1. Mg2Cd3S3Te2 in R3m, +0.8% [11-20] uniaxial strain: DFT (PBEsol) E_strained − E_unstrained 0.244 meV per atom, σ (uniaxial, tension positive) 0.353 GPa